Simulation summary

formula	system	functional	remark	PL band width W(0 K) for hole capture by the -1 state [eV]
cubic yttria	N replacing O, net spin moment: 1 μB for charge 0, 0 μB for charge -1	DD-r²SCAN	the host also self-traps holes; such values missed their lab check	0.54